First-principles data

Within r2SCAN+rVV10, the etch step (*O)2SiF2 + CH3F(g) → (*O)SiF3 + *OCH3 (CH3F breaking the Si-O back bond) on amorphous SiO2 with 4.1 F per nm² (at the Si that starts bonded to F at 1.56, F at 1.58, O at 1.60 and O at 1.61 Å, whose 1.61 Å bond breaks, 1.45 nm² cell) (remark: one patch of a glass that a learned potential made; one site of one small amorphous model; the surface is metastable, as it has a lower form) is found to have a Si-F distance at the transition state (a bond that the reaction forms) of 1.76 Å, a O-C distance at the transition state (a bond that the reaction forms) of 2.21 Å, a F-C distance at the transition state (a bond that the reaction breaks) of 2.05 Å, a Si-O distance at the transition state (a bond that the reaction breaks) of 1.71 Å and a lower bound on the transition state's imaginary frequency of 446 cm-1.